DFT results

Compound	Space group	Case	Method	Result
Lu$_{11}$Y$_{12}$ZrO$_{48}$	#1	-	r2SCAN	formation energy -3.21 eV per atom
magnesium hafnium nitride MgHf$_{3}$N$_{4}$	#139	-	r2SCAN	density 11.34 g/cm³; energy above competing phases 15 meV/atom; cohesive energy 6.81 eV/atom; states at Fermi level 0.20 per eV per atom
Zr3C2N	P-3m1	interstitial S	r2SCAN	volume that one added S atom takes up 21.5 Å³; change of the cell's net moment with one S atom added 0.00 μB
MoSb$_{7}$As$_{24}$Te$_{48}$	#8	-	r2SCAN+rVV10	volume 31.1 Å³ per atom